Calculated properties

Crystal  Space group  Theory  Result
TcCo2In8  Cmmm  r²SCAN  Wulff shape elongation 1.01; flatness of the equilibrium crystal habit 1.042; relative area of the most exposed facet family in the Wulff construction 33 %; area-averaged γ of the equilibrium crystal shape (ECS) 0.94 J/m2; energy of formation for a particle 5 nanometres in size 0.176 eV atom⁻¹; equilibrium morphology sphericity 0.95
L10 NiPt  -  r²SCAN  Wulff shape elongation 1; flatness of the equilibrium crystal habit 1.012; area-averaged γ of the equilibrium crystal shape (ECS) 1.85 J/m2; energy of formation for a particle 5 nanometres in size 0.069 eV atom⁻¹; equilibrium morphology sphericity 0.91
Y2GeAs  Cmcm  r²SCAN  Wulff shape elongation 1.01; flatness of the equilibrium crystal habit 1.04; relative area of the most exposed facet family in the Wulff construction 71 %; area-averaged γ of the equilibrium crystal shape (ECS) 0.85 J/m2; energy of formation for a particle 5 nanometres in size -1.197 eV atom⁻¹; equilibrium morphology sphericity 0.84
MnP-type NiSi  Pnma  r2SCAN+rVV10  Wulff shape elongation 1.07; flatness of the equilibrium crystal habit 1.06; relative area of the most exposed facet family in the Wulff construction 24 %; area-averaged γ of the equilibrium crystal shape (ECS) 2.13 J/m2; energy of formation for a particle 5 nanometres in size -0.291 eV atom⁻¹; equilibrium morphology sphericity 0.96
GdCdPb2  P4/mmm  r²SCAN  Wulff shape elongation 1.08; flatness of the equilibrium crystal habit 1; relative area of the most exposed facet family in the Wulff construction 73 %; area-averaged γ of the equilibrium crystal shape (ECS) 0.59 J/m2; energy of formation for a particle 5 nanometres in size -0.274 eV atom⁻¹; equilibrium morphology sphericity 0.92
ScHf3N4  Pm-3m  r²SCAN  Wulff shape elongation 1; flatness of the equilibrium crystal habit 1; relative area of the most exposed facet family in the Wulff construction 100 %; area-averaged γ of the equilibrium crystal shape (ECS) 1.623 J/m2; energy of formation for a particle 5 nanometres in size -1.833 eV atom⁻¹; equilibrium morphology sphericity 0.81
epsilon-NbN  P63/mmc  r²SCAN  Wulff shape elongation 1.49; flatness of the equilibrium crystal habit 1; relative area of the most exposed facet family in the Wulff construction 35 %; area-averaged γ of the equilibrium crystal shape (ECS) 1.62 J/m2; energy of formation for a particle 5 nanometres in size -0.950 eV atom⁻¹; equilibrium morphology sphericity 0.93
In2SnSe  I-42d  r2SCAN+rVV10  Wulff shape elongation 1.07; flatness of the equilibrium crystal habit 1; area-averaged γ of the equilibrium crystal shape (ECS) 0.536 J/m2; energy of formation for a particle 5 nanometres in size -0.144 eV atom⁻¹; equilibrium morphology sphericity 0.95
beta-Nb2N  -  r²SCAN  Wulff shape elongation 1.08; flatness of the equilibrium crystal habit 1; relative area of the most exposed facet family in the Wulff construction 48 %; area-averaged γ of the equilibrium crystal shape (ECS) 2.58 J/m2; energy of formation for a particle 5 nanometres in size -0.777 eV atom⁻¹; equilibrium morphology sphericity 0.95
Cs2SiSe4  C2/m  r2SCAN+rVV10  Wulff shape elongation 1.34; flatness of the equilibrium crystal habit 1.1; relative area of the most exposed facet family in the Wulff construction 32 %; area-averaged γ of the equilibrium crystal shape (ECS) 0.23 J/m2; energy of formation for a particle 5 nanometres in size -0.980 eV atom⁻¹; equilibrium morphology sphericity 0.891
K2ZrTe3  P2_1/c  r2SCAN+rVV10  Wulff shape elongation 1.43; flatness of the equilibrium crystal habit 1.024; relative area of the most exposed facet family in the Wulff construction 18 %; area-averaged γ of the equilibrium crystal shape (ECS) 0.34 J/m2; energy of formation for a particle 5 nanometres in size -1.109 eV atom⁻¹; equilibrium morphology sphericity 0.92
1T-TiSe2  -  r2SCAN+D4  Wulff shape elongation 1; flatness of the equilibrium crystal habit 3.57; relative area of the most exposed facet family in the Wulff construction 62 %; area-averaged γ of the equilibrium crystal shape (ECS) 0.30 J/m2; energy of formation for a particle 5 nanometres in size -1.236 eV atom⁻¹; equilibrium morphology sphericity 0.71
Hf3Ni4As4  Pm  r2SCAN+rVV10  Wulff shape elongation 1; flatness of the equilibrium crystal habit 1.187; relative area of the most exposed facet family in the Wulff construction 21 %; area-averaged γ of the equilibrium crystal shape (ECS) 1.71 J/m2; energy of formation for a particle 5 nanometres in size -0.591 eV atom⁻¹; equilibrium morphology sphericity 0.94
orthorhombic perovskite BaPbO3  -  r2SCAN+rVV10  Wulff shape elongation 1.01; flatness of the equilibrium crystal habit 1.031; relative area of the most exposed facet family in the Wulff construction 32 %; area-averaged γ of the equilibrium crystal shape (ECS) 1.14 J/m2; energy of formation for a particle 5 nanometres in size -1.853 eV atom⁻¹; equilibrium morphology sphericity 0.96
TaW7  P4/mmm  r²SCAN  Wulff shape elongation 1.01; flatness of the equilibrium crystal habit 1; area-averaged γ of the equilibrium crystal shape (ECS) 3.618 J/m2; energy of formation for a particle 5 nanometres in size 0.400 eV atom⁻¹; equilibrium morphology sphericity 0.96
Mn2SnCl6  P-31m  r2SCAN+U+rVV10  Wulff shape elongation 1; flatness of the equilibrium crystal habit 1.148; area-averaged γ of the equilibrium crystal shape (ECS) 0.29 J/m2; energy of formation for a particle 5 nanometres in size -1.393 eV atom⁻¹; equilibrium morphology sphericity 0.95
CaFe2As2  I4/mmm  r²SCAN  Wulff shape elongation 1; flatness of the equilibrium crystal habit 1.568; area-averaged γ of the equilibrium crystal shape (ECS) 0.69 J/m2; energy of formation for a particle 5 nanometres in size -0.471 eV atom⁻¹
M-type GdTaO4  C2/c  r²SCAN  Wulff shape elongation 1.12; flatness of the equilibrium crystal habit 1.443; relative area of the most exposed facet family in the Wulff construction 29 %; area-averaged γ of the equilibrium crystal shape (ECS) 1.09 J/m2; energy of formation for a particle 5 nanometres in size -3.394 eV atom⁻¹; equilibrium morphology sphericity 0.91
Ta3Ga2  P4/mbm  r²SCAN  Wulff shape elongation 1; flatness of the equilibrium crystal habit 1.01; relative area of the most exposed facet family in the Wulff construction 58.7 %; area-averaged γ of the equilibrium crystal shape (ECS) 2.50 J/m2; energy of formation for a particle 5 nanometres in size -0.044 eV atom⁻¹; equilibrium morphology sphericity 0.96
MAX-phase Zr2InN  -  r²SCAN  Wulff shape elongation 1.28; flatness of the equilibrium crystal habit 1; relative area of the most exposed facet family in the Wulff construction 48 %; area-averaged γ of the equilibrium crystal shape (ECS) 1.61 J/m2; energy of formation for a particle 5 nanometres in size -0.998 eV atom⁻¹; equilibrium morphology sphericity 0.93
Zr3CN2  P-3m1  r²SCAN  Wulff shape elongation 1; flatness of the equilibrium crystal habit 1.01; relative area of the most exposed facet family in the Wulff construction 98 %; area-averaged γ of the equilibrium crystal shape (ECS) 1.647 J/m2; energy of formation for a particle 5 nanometres in size -1.473 eV atom⁻¹; equilibrium morphology sphericity 0.81
Mg3Pd4Si  I4/mmm  r2SCAN+rVV10  Wulff shape elongation 1.02; flatness of the equilibrium crystal habit 1; area-averaged γ of the equilibrium crystal shape (ECS) 1.37 J/m2; energy of formation for a particle 5 nanometres in size -0.506 eV atom⁻¹; equilibrium morphology sphericity 0.93
Y2Ni3Si5  Ibam  r²SCAN  Wulff shape elongation 1.09; flatness of the equilibrium crystal habit 1.01; relative area of the most exposed facet family in the Wulff construction 25 %; area-averaged γ of the equilibrium crystal shape (ECS) 1.567 J/m2; energy of formation for a particle 5 nanometres in size -0.625 eV atom⁻¹; equilibrium morphology sphericity 0.96
YMn2Si2  I4/mmm  r²SCAN  Wulff shape elongation 1; flatness of the equilibrium crystal habit 1.17; area-averaged γ of the equilibrium crystal shape (ECS) 1.65 J/m2; energy of formation for a particle 5 nanometres in size -0.422 eV atom⁻¹; equilibrium morphology sphericity 0.94